First-principles data

Within r²SCAN, W<sub>4</sub>BC in P2/c, #13 (-1.5% equibiaxial strain in (100)) is found to have a lattice constant a of 4.789 Å, a lattice constant b of 6.031 Å, a lattice constant c of 5.215 Å, a density of 16.72 g/cm³, a mean distance to the nearest neighbour of 2.111 Å and a shortest distance from W to its first shell of neighbours of 2.095 Å.